DFT results

SnSi3C4 in P3m1 by PBE (remark: without LO-TO splitting) → maximum zone-center phonon frequency (no LO-TO splitting) 877 1/cm
HfZrTiO6 in P3m1 by PBE → formation energy per atom -3.20 eV/atom
Hf2SiC3 in Cm by PBEsol → V/N 11.9 A^3/atom
Ti2Nb2CN3 in Pmmm, biaxially strained by +2% in the (100) plane by PBEsol → cell length a 3.018 Å, b lattice parameter 4.397 Å, c 6.257 Å, mass per unit volume 6.713 g/cc, average distance from each atom to its closest neighbor 2.162 Å, shortest center-to-vertex distance in the Nb coordination polyhedron 2.136 Å
BiRuO3 in R3c by vdW-DF-cx → average DOS within approximately ±0.2 eV of the Fermi level 0.676 states/eV per atom
InF3 in Pm-3m, -2.4% biaxial strain in the (001) plane by GW (G0W0 from PBE) → calculated E_gap 7.91 eV; vs measured: unstrained InF3 (R-3c): band gap = 8.2 eV
L10 FePt in P4/mmm by EAM (force field) (remark: without LO-TO splitting) → maximum zone-center phonon frequency (no LO-TO splitting) 232 1/cm
SnGe2SiO8 in C2/m by rigid-ion Morse (force field) (remark: without LO-TO splitting) → maximum zone-center phonon frequency (no LO-TO splitting) 961 1/cm